Calculated properties

crystal & system & functional & remark & free-surface segregation energy from a substitutional site in bulk Rh (negative if bound) (solute at its most stable site on either fracture surface) [eV] \\
\hline
W at the fcc Rh Σ9 (114)[1-10] symmetric tilt GB & one solute atom per 1.23 nm² & DFT-r2SCAN & not checked against measurements; the host has moments that may be an artifact; the fracture surfaces are metastable & -0.52 \\